formula & space group & system & functional & remark & result \\
\hline
gas-phase silylation reaction TaF$_5$ + SiH$_4$ → Ta(SiH$_3$)F$_4$ + HF & - & - & transition-state theory with Eckart tunneling on PW6B95-D3(BJ)//ωB97X-D3(BJ) & not checked against measurements & log10 of the rate constant in cm³ molecule⁻¹ s⁻¹ (100 °C, high-pressure limit) -37.9; log10 of the rate constant in cm³ molecule⁻¹ s⁻¹ (200 °C, high-pressure limit) -32.4; log10 of the rate constant in cm³ molecule⁻¹ s⁻¹ (300 °C, high-pressure limit) -28.8; log10 of the rate constant in cm³ molecule⁻¹ s⁻¹ (400 °C, high-pressure limit) -26.3 \\
gas-phase reaction V(iPr)4 → V(iPr)3 + iPr & - & - & PBE0-D3(BJ) & - & V-C distance to the leaving ligand in the reactant 2.020 Å; total Wiberg-Mayer bond order to the leaving ligand 0.82; relaxed force constant of the bond that breaks 154 N/m; Bader charge on the leaving ligand in the reactant -0.42 e; electronic dissociation energy to unrelaxed fragments 254 kJ/mol \\
lanthanum-doped bulk AlN in the graphite-like hexagonal phase (sheets held planar, 8.33% total doping on a cation basis, alternating doped and undoped sheets) & - & fully relaxed Al$_{44}$La$_4$N$_{48}$ supercell & DFT-PBEsol & not checked against measurements & lattice constant a 3.414 Å; lattice constant c 4.233 Å \\
clean Mo(110) & - & C atom (in C3H9Si; bonded to 3 H and Si, and to Mo of the surface; one of 2 alike) of the adsorbed product of the step SiHMe3 → SiMe3* + H*, areal coverage of 0.89 per square nanometer & RPBE ΔSCF on r2SCAN+rVV10 geometries & its lab check passed, but had no case like this; the product may have lower forms & core-level C 1s binding energy (from the Fermi level, calibrated to one measured line) 283.95 eV \\
rutile SnO2 & P42/mnm & Cu migration by the interstitial mechanism, path: the lowest for long-range travel along one line, charge +2 & DFT (r2SCAN) & the supercell may bias an open shell's anisotropy; not checked against measurements & slope of the migration barrier with tensile biaxial strain in the (001) plane -20 meV/%; slope of the migration barrier with tensile strain under uniaxial stress along [100] -4 meV/% \\
clean Cu(111) & - & surface Cu atom (bonded to 9 Cu, and to Cl of the adsorbate; level with the adsorbate-free surface's top heavy atom; one of 4 alike) beside reacted Si(nPr)Cl3 (split into C3H7Cl2Si (on Cu) and Cl (on Cu)), areal coverage of 1.14 per square nanometer & r2SCAN+rVV10 & other products may be lower & shortest bond length Cu-Cu 2.50 Å; longest bond length Cu-Cu 2.59 Å; bond length Cu-Cl (to the adsorbate) 2.39 Å \\
(101) surface of α-cristobalite SiO$_2$ with a single-silanol density of 4.9 nm⁻² & - & O atom (bonded to C and Nb; one of 5 alike) of intact adsorbed Nb(OEt)5, areal coverage of 0.61 per square nanometer & HSE06 ΔSCF on r2SCAN+rVV10 geometries & not checked against measurements & core-level O 1s binding-energy shift (relative to O bonded to C and Nb in gaseous Nb(OEt)5) -0.34 eV \\
3-layer WSe$_2$ with AbA BcB AbA stacking & - & site order: bottom to top, uppercase = anion & r2SCAN+rVV10 & not checked against measurements & valence band maximum relative to the vacuum above (at Γ) -5.096 eV; share of the valence band maximum on layer 1 from the bottom 20 %; share of the valence band maximum on layer 2 from the bottom 60 %; share of the valence band maximum on layer 3 from the bottom 20 %; conduction band minimum relative to the vacuum above (at 0.53 of the way from Γ to K) -3.722 eV; share of the conduction band minimum on layer 1 from the bottom 29 % \\
reaction Ti(C6H6)2(g) + 3/2 [AlCl3]2(g) + 9/2 H2(g) → Al3Ti(s) + 2 C6H6(g) + 9 HCl(g) & - & - & ωB97M-V with measured sublimation enthalpies and rev-vdW-DF2's formation energy of the solid & this method missed its lab check & reaction enthalpy at 298 K 9.07 eV \\
a-In-Ga-O (cation ratio In:Ga = 1:1) & - & O atom (bonded to 3 Ga; 3.05 Å from the defect) at interstitial H (charge -1; as a hydroxyl; nearest metals Ga at 2.5 Å, Ga at 2.5 Å, Ga at 2.5 Å, In at 2.5 Å and Ga at 3.1 Å) & LAK on r2SCAN geometries & such values missed their lab check; a learned potential made the glass; metals trap two of the electrons, and in HSE06 such forms are almost never as stable as charge +1; includes a lasting rearrangement of the glass & quadrupole coupling C_Q of ¹⁷O 2.32 MHz \\
NiSi$_2$ (nickel disilicide) & Fm$\bar{3}$m & As dopant on a Si site (AsSi) & DFT-PBEsol & not checked against measurements & change in formation energy at a hydrostatic volume change of -1.5% 78 meV; change in formation energy at a hydrostatic volume change of +1.5% -76 meV; change in formation energy at -2% biaxial strain in the (001) plane 85 meV; change in formation energy at +2% biaxial strain in the (001) plane -26 meV; change in formation energy at -1% strain under uniaxial stress along [100] 12 meV; change in formation energy at +1% strain under uniaxial stress along [100] -6 meV \\
amorphous Si3N4 with 4.3 NH2 and 4.3 NH per nm² & - & RuO4 adsorbed on a full inhibitor layer of methanesulfonic acid (bound by MeSO3H + NH2* → CH3SO3* + NH3; 3.4 per nm²), 1.16 nm² cell, gas at 10 Pa & transition-state theory on r2SCAN+rVV10 & not checked against measurements; one patch of a glass that a learned potential made; the slab has a lower form; with estimated vibrations & log10 of the equilibrium fractional coverage by the intact molecule, ignoring reactions (250 °C) -6.1 \\
NbAs (niobium arsenide) & I4$_1$md & isolated [110] nanowire with a diameter of 0.96 nm, made, wire stoichiometry Nb$_{10}$As$_{10}$, 20 atoms in the 1D unit cell, temperature 300 K, axial current flow & DFT (r2SCAN) & not checked against measurements; partly reconstructed from the ideal cut & ballistic conductance (Fermi level shifted by -0.2 eV) 3.88 G₀; ballistic conductance (Fermi level shifted by -0.1 eV) 3.06 G₀; ballistic conductance (Fermi level shifted by +0.1 eV) 3.95 G₀; ballistic conductance (Fermi level shifted by +0.2 eV) 3.27 G₀ \\
H/Si(001)-(2×1) & - & reaction Sn (second layer) + Si (top layer) → Sn (top layer) + Si (second layer) (direct exchange between the top two layers; the two bonded atoms swap places directly, with no adatom or vacancy to help), periodic surface cell, 2.36 nm² & r2SCAN+rVV10 & not checked against measurements & activation barrier 3.11 eV; reverse barrier 3.07 eV; overall barrier (largest rise from any state to a later one) 3.11 eV \\
bare Ru(0001) & - & reaction Ti(NMe2)4 → C8H23N4Ti* + H* (by C-H scission; Ti(NMe2)4 = tetrakis(dimethylamido)titanium), 1.01 nm² cell & rev-vdW-DF2//r2SCAN+rVV10 & not checked against measurements & reaction energy (from the separated reactants to the adsorbed products) -3.58 eV \\
HfO$_2$ with the monoclinic P21/c structure, Nd acceptors on 6.25% of the cation sublattice, O-site vacancies (1.56%) providing charge compensation & - & zero stress, one Hf$_{30}$Nd$_2$O$_{63}$ special quasirandom structure (SQS) & DFT (LDA) & not checked against measurements & shortest edge of the pseudocubic cell 5.072 Å; middle edge of the pseudocubic cell 5.175 Å; longest edge of the pseudocubic cell 5.228 Å \\
bare W(110) & - & W(CO)6 adsorbed, 1.13 nm² cell & rev-vdW-DF2//r2SCAN+rVV10 & this method missed its lab check on desorption; the adsorbed molecule has a nearly broken bond & molecular adsorption energy (negative if bound) -4.77 eV \\
wurtzite AlN alloyed with Zn and Ti at 12.5% and 12.5% of the cation sites, respectively & - & zero stress, one Al$_{36}$Zn$_6$Ti$_6$N$_{48}$ special quasirandom structure (SQS) & r2SCAN+rVV10 & - & density 3.731 g/cm³; effective polar phonon frequency (perpendicular to c) 625 cm-1; effective polar phonon frequency (along c) 541 cm-1 \\
short-circuited CoAl(001)/Al$_{0.67}$Sc$_{0.33}$N(0001)/CoAl(001) capacitor with a wurtzite film and Co-terminated electrodes & - & thickness 8 cation layers, zigzag-chain ordering of the minority cation, CoAl in the CsCl structure strained to the film's in-plane lattice, single domain, abrupt interfaces & RPBE on r2SCAN+rVV10 geometries & the same calculation in HSE06 missed its lab check; sensitive to spin & electron barrier (interface that the polarization points away from) 1.44 eV; electron barrier (interface that the polarization points toward) 0.36 eV; hole barrier (interface that the polarization points away from) 1.22 eV; hole barrier (interface that the polarization points toward) 2.30 eV \\
protolytic ligand substitution of TiBr$_4$(g) with CH$_3$CH(CH$_3$)OH(g) that produces Ti(CH$_3$CH(CH$_3$)O)Br$_3$(g) and releases HBr(g) & - & - & PBE0-D3(BJ)//ωB97X-D3(BJ) & the same calculation in ωB97M-V missed its lab check on activation energies & activation enthalpy at 298 K (from separated reactants, singlet path) 5.1 kJ/mol \\
gas-phase reaction AsH → As + H & - & - & a collision-limit estimate on ωB97M-V//PBE0-D3(BJ) & not checked against measurements & log10 of an upper bound on the high-pressure rate constant in s⁻¹ (200 °C) -15.3; log10 of an upper bound on the high-pressure rate constant in s⁻¹ (300 °C) -10.1; log10 of an upper bound on the high-pressure rate constant in s⁻¹ (400 °C) -6.3 \\
IrAl & Pm$\bar{3}$m & substrate-free layer, 3.14 nm thick, parallel to the (100) plane, 21 atomic layers thick, Al-terminated top and bottom, current in the [011] direction at 300 K & DFT (r2SCAN) & not checked against measurements; magnetic here, unlike the bulk, perhaps spuriously & ballistic conductance per width (Fermi level shifted by -0.2 eV) 10.9 G₀/nm; ballistic conductance per width (Fermi level shifted by -0.1 eV) 11.6 G₀/nm; ballistic conductance per width (Fermi level shifted by +0.1 eV) 14.5 G₀/nm; ballistic conductance per width (Fermi level shifted by +0.2 eV) 17.2 G₀/nm \\
(001)-oriented SrRuO$_3$/P4mm-BaTiO$_3$/SrRuO$_3$ heterostructure with SrO-terminated electrodes under short-circuit boundary conditions & - & 17 cation layers, TiO$_2$-terminated, -2.2% biaxial strain, cubic perovskite SrRuO$_3$ strained to match the film, abrupt interfaces, single domain & PBEsol on r2SCAN+rVV10 geometries & the same calculation in HSE06 missed its lab check; sensitive to spin; a band edge is near the Fermi level in r2SCAN+rVV10, so carriers may spill into the film & electron barrier (interface that the polarization points away from) 1.06 eV; electron barrier (interface that the polarization points toward) -0.08 eV; hole barrier (interface that the polarization points away from) 0.79 eV; hole barrier (interface that the polarization points toward) 1.93 eV \\
the gas-phase ion-pair formation e⁻ + CHF2CF2 → CHF2CF⁺ + F⁻ + e⁻ & - & parent molecule: 1,1,2,2-tetrafluoroethyl radical & CCSD(T)//ωB97X-D3(BJ) & not checked against measurements & thermochemical threshold energy at 0 K 11.45 eV \\